Simulation summary

iron chromium oxide (Fe3CrO6) (space group Cc) by r2SCAN+U => ρ_calc 4.84 g/cc
LaOs4Sb12 (space group Im-3) by r2SCAN => ρ_calc 9.54 g/cc, ΔE vs. competing phases -32 meV atom⁻¹, cohesive energy (E_coh) 4.20 eV atom⁻¹, density of states at the Fermi level 0.58 per eV per atom
FeVO3(OH) (space group Cc) by r2SCAN+U => ρ_calc 4.50 g/cc, ΔE vs. competing phases 40 meV atom⁻¹
ZrRh (space group Pm-3m) by PBE => ρ_calc 9.01 g/cc, cohesive energy (E_coh) 6.72 eV atom⁻¹, density of states at the Fermi level 0.99 per eV per atom
Sr-Mg compound Sr2Mg17 (space group R-3m) by r2SCAN => ρ_calc 2.00 g/cc, ΔE vs. competing phases -12 meV atom⁻¹, cohesive energy (E_coh) 1.77 eV atom⁻¹, density of states at the Fermi level 0.46 per eV per atom
ScTi3TaC5 (space group R3m) by r2SCAN => ρ_calc 6.61 g/cc, ΔE vs. competing phases 44 meV atom⁻¹, cohesive energy (E_coh) 7.29 eV atom⁻¹, density of states at the Fermi level 0.14 per eV per atom
U4As3 (space group I-43d) by PBE => ρ_calc 12.47 g/cc, ΔE vs. competing phases 75 meV atom⁻¹, cohesive energy (E_coh) 5.41 eV atom⁻¹, density of states at the Fermi level 2.25 per eV per atom
rubidium tin iodide (Rb5Sn2I3) (space group C2) by r2SCAN+rVV10 => ρ_calc 3.63 g/cc, cohesive energy (E_coh) 2.67 eV atom⁻¹